DFT results

compound	symmetry	case	method	remark	result
TiSnS3Se	-	neutral vacancy on the S sublattice (V_{S}) (site 2 of 3) in a sheet, 36-atom cell, from the pure elements	hybrid DFT (HSE06)	doubtful: it includes the strain energy of another functional's geometry	E_form 0.45 eV
Y4SiAsS2	P2/m	-	DFT (r2SCAN)	-	unit-cell edge length a 6.973 angstrom; b 4.038 angstrom; lattice constant c 7.006 angstrom
CrIrNi	-	(010)-oriented film, about 8 Å thick (on the ordered crystal's own axes), with W for the outermost Cr	hybrid DFT (HSE06)	-	calculated band gap 0.00 eV
Ta8Mo (100) surface	I4/mmm	14.7 Å film	DFT (PBEsol)	-	density of states within about 0.2 eV of the Fermi energy 0.926 states/eV per atom
HgTlCl	P4/nmm	(100) surface, 10.9 Å film	hybrid DFT (HSE06)	-	ionization potential (IP) 5.00 eV
TiIrZn2	F-43m	Nb substituting for Ti, 1 in 8	hybrid DFT (HSE06)	-	energy of substitution 0.50 eV
Ba2Zn7Al	P-4m2	-	DFT (r2SCAN)	-	unit-cell edge length a 4.466 angstrom; lattice constant c 11.08 angstrom
Na2GeSe3	P21/c	-	DFT (r2SCAN)	-	formation enthalpy -0.90 eV/atom
Rh2WO6	P42/mnm	(001) surface, 18.0 Å film	rev-vdW-DF2	doubtful: it includes the strain energy of another functional's geometry	specific surface energy 1.69 J m-2
LiYbS2	R-3m	Cl incorporated on the S sublattice (Cl_{S}), 1 in 14	DFT (r2SCAN)	doubtful	density of states within about 0.4 eV of the Fermi energy 2.923 states/eV per atom
Nb8Al	Fmmm	neutral antisite Nb on the Al sublattice (Nb_{Al}), 36-atom cell	DFT (PBEsol)	-	density of states within about 0.4 eV of the Fermi energy 1.110 states/eV per atom
CeO2	-	(111)-oriented film, about 9 Å thick	HISS	-	ionization potential (IP) 7.78 eV
IrCu (010) surface	C2/m	8.0 Å film	vdW-DF	doubtful: it includes the strain energy of another functional's geometry	specific surface energy 2.10 J m-2
AuSnSb	P3m1	neutral antisite Sn on the Au sublattice (Sn_{Au}), 27-atom cell	hybrid DFT (HSE06)	-	density of states within about 0.4 eV of the Fermi energy 0.448 states/eV per atom
Ti3MoRh2	P-3m1	-	DFT (PBEsol)	-	volume per atom 14.6 Å^3/atom
PtInF6	C2/m	nanosheet, 1 layer	DFT (PBEsol)	-	work function φ 6.27 eV